{"compound": "(0001) Sb4Te2S surface", "space_group": "#166", "method": "r²SCAN+rVV10", "surface energy [J m-2]": 0.2}
{"compound": "InWO", "space_group": "P-3", "method": "r²SCAN", "mean atomic volume [Å³/atom]": 17}
{"compound": "MoLiO2", "space_group": "#166", "method": "r²SCAN+U", "calculated minimum vertical gap between the valence and conduction bands [eV]": 3.54}
{"compound": "PtBiS3", "space_group": "#62", "method": "r²SCAN+rVV10", "mean atomic volume [Å³/atom]": 21}
{"compound": "Be2Cu3O5", "space_group": "#115", "method": "r²SCAN+U", "E_f [eV/atom]": -1.7}
{"compound": "Y10O10Te3SCl2", "space_group": "#160", "method": "r²SCAN+rVV10", "calculated energy band gap [eV]": 1.0}
{"compound": "MoBaO3", "space_group": "#123", "method": "r²SCAN+U", "G [GPa]": 97, "Young's modulus [GPa]": 245, "experiment": "MoBaO3 (cubic perovskite, Pm-3m): shear modulus 94 GPa"}
{"compound": "Y2O3 (yttrium oxide)", "space_group": "#194", "method": "r²SCAN", "E_f [eV/atom]": -3.8, "experiment": "Y2O3 (C): formation enthalpy -1905.3 kJ/mol (298 K)"}
{"compound": "Bi3Cs4O2F15", "space_group": "#25", "method": "HSE", "calculated minimum vertical gap between the valence and conduction bands [eV]": 3.94, "calculated band gap including spin-orbit coupling [eV]": 3.97}
{"compound": "Bi3Pd2YSr", "space_group": "#11", "method": "r²SCAN", "mean atomic volume [Å³/atom]": 27}
{"compound": "WRe3", "space_group": "P42/mmc", "system": "(210) surface", "method": "r²SCAN", "surface energy [J m-2]": 3.5}
{"compound": "Sn2CoMnY2", "space_group": "#11", "method": "r²SCAN", "maximum magnetic moment on an individual atom [μB]": 4.00, "saturation magnetization [T]": 0.00, "Fermi-level spin polarization magnitude [%]": 0.00, "energy change from FM to the most stable non-FM ordering [meV per magnetic atom]": -81}
{"compound": "Sr3As2", "space_group": "Cmcm", "system": "no spin", "method": "r²SCAN", "E_f [eV/atom]": -1.3, "experiment": "Sr3As2 (phase not stated): formation enthalpy -147.3 kcal/mol (298 K)"}
{"compound": "Zn4Mn4Ba3As4Te5", "space_group": "#115", "system": "transition: Curie", "method": "HSE06 fit to orders", "MFA Curie temperature from a fit to magnetic orderings calculated with HSE06 [K]": 1140, "θ_CW (HSE06, fit to magnetic configurations) [K]": -1977, "width of the magnon spectrum from mapping HSE06 energies of magnetic orders onto a spin model [meV]": 128}
{"compound": "AlHfBa", "space_group": "#59", "method": "r²SCAN", "remark": "the magnetic order is undecided", "maximum magnetic moment on an individual atom [μB]": 0.11, "saturation magnetization [T]": 0.00, "Fermi-level spin polarization magnitude [%]": 23}
{"compound": "alpha-aluminum arsenate", "method": "r²SCAN", "E_f [eV/atom]": -2.2, "experiment": "formation enthalpy -1431.1 kJ/mol, or -2.4721 eV/atom (298.15 K)"}